Computed values

The (01-11) surface of LiCaNdF6 [P3] was studied in DFT (r2SCAN), where its surface energy equals 0.72 J/m².
Within AMSET (on r2SCAN's bands), orthorhombic ZnGa₂SnN₄ [#33] is found to have a mobility of electrons in the cell of 1969.9 cm²/(V s) and a mobility of holes in the cell of 58.1 cm²/(V s).
rhombohedral Mg₃Mn₂O₅ [#166] (double counting: following, bands: pbesol, kelvin: 600) was studied in PBEsol+DMFT at 600 K with no U on the anions, where its magnetic ions' share of the states at the poorer edge of the gap by DMFT, taken as 0 if there is no gap or a wide band sets it equals 0.00 %.
Within DFT (r2SCAN), tetragonal Co₃Ga₂ [#139] (remark: the magnetic order is undecided) is found to have a net magnetic moment of 0.56 μB per atom.
Within r2SCAN+U, In3AlO6 [Ia-3] (no spin) is found to have a volume of 11.9 Å³ per atom.
trigonal MnTiTe₂ [#164] was studied in r2SCAN+rVV10, where its volume equals 24.6 Å³ per atom.
AuGe2O3(BO3) [C2/c] was studied in DFT (r2SCAN), where its net magnetic moment equals 0.00 μB per atom.
BaCrMoTe4 [P-1] was studied in DFT (r2SCAN), where its volume equals 31.3 Å³ per atom.